compound	method	remark	relative stability of substitutional C (energy above the lowest-energy C state there) [eV]	energy of C in the interstitial position above its ground-state configuration there [eV]
C diffusion along the Σ17 (410)[001] symmetric tilt grain boundary in fcc Cu	GGA-PBEsol	the same calculation in r2SCAN missed its lab check	0.74	0.00